Calculated properties

formula; space group; case; theory; remark; result
TiVGaAl; Pmmm; -; rMS-RPBEl; -; formation energy -0.38 eV/atom
CaSrSb2As2; Pm; -; HSE06; doubtful: it includes the strain energy of another functional's geometry; formation energy -0.75 eV/atom
Mg2HgZnTe3Se; Pm; -; r²SCAN; -; formation energy -0.77 eV/atom
SrIn5Pd2; Immm; -; r²SCAN; -; "density 7.686 g/cm³; mean distance to the nearest neighbour 2.772 Å; lattice constant a 4.367 Å; lattice constant b 8.020 Å; lattice constant c 10.79 Å; mean distance from In to its 2 nearest neighbours 2.746 Å"
YAgPb2S4; P2/m; -; PET-OMat-S (machine-learned potential); without LO-TO splitting; highest zone-center phonon 269 cm-1
CsBi2F7; Cmmm; +0.75% uniaxial strain along [001]; SOGGA; -; volume 19.5 Å³/atom
InGa4AlN6; P3m1; -; TASK; -; hole mass (harmonic mean over directions) 0.702 m_e
SnPt2S2Se4; Cm; -; HSE06+D3(BJ); -; theoretical band gap 1.12 eV
MoSbAs; C2/m; -; r²SCAN; -; "density 8.239 g/cm³; mean distance to the nearest neighbour 2.690 Å; lattice constant a 9.791 Å; lattice constant b 3.438 Å; lattice constant c 7.962 Å; β of the conventional cell 118.3 °"
Ag2CdGeSe4; I-4; -; r²SCAN+D3(BJ)-ATM; doubtful; "mean electronic relative permittivity 8.468; long-wavelength refractive index (mean over directions) 2.910"
MoGaOI4; C2; -; r²SCAN+rVV10; doubtful: it includes the strain energy of another functional's geometry; formation energy -0.87 eV/atom
Rb2KInI2Br2; P2/m; -; optB88-vdW; doubtful: it includes the strain energy of another functional's geometry; formation energy -1.65 eV/atom
HfSnO4; Cmmm; -; HSE06; -; theoretical smallest direct gap 4.114 eV
PbTe2; I4/mcm; -; rMS-RPBEl; -; volume 33.6 Å³/atom
RhCu5; P2/m; -; LDA; -; density of states within about 0.4 eV of the Fermi level 0.536 states/eV per atom
V2Ni2PtPd; Pmm2; -; r²SCAN; -; formation energy -0.33 eV/atom
ScZr2Ge6; P6/mmm; -; PBEsol; without LO-TO splitting; highest zone-center phonon 246 cm-1
Ba2TiMnO6; Fm-3m; on the lattice of Ba2ZrMnO6; PBEsol+U; -; theoretical band gap 0.43 eV
TlCoCl3; P63/mmc; -1.6% biaxial strain in the (10-10) plane; r²SCAN; doubtful: the cells may be in different spin or electronic states, so their differences needn't come from the stated change; lowest optical phonon at the zone centre (negative if imaginary) -284.5 cm⁻¹
NaBeSb; P-6m2; -; LDA; without LO-TO splitting; highest zone-center phonon 542 cm-1
PdAuAgGa; I-4m2; -; r²SCAN; without LO-TO splitting; highest zone-center phonon 179 cm-1
Pb2AsI; R-3m; -; PET-OMAD-S (machine-learned potential); -; "shear modulus (Hill average) 14.77 GPa; Young's modulus (Hill average) 38.92 GPa; elastic constant C11 57.10 GPa; elastic constant C12 20.50 GPa; elastic constant C13 28.69 GPa; elastic constant C33 50.12 GPa"
Fe3Co4Ge2; P-3m1; -; LDA; doubtful: it includes the strain energy of another functional's geometry; formation energy -0.15 eV/atom
KTiO3; C2/m; -; HSE06; -; lowest optical phonon at the zone centre (negative if imaginary) -59.47 cm⁻¹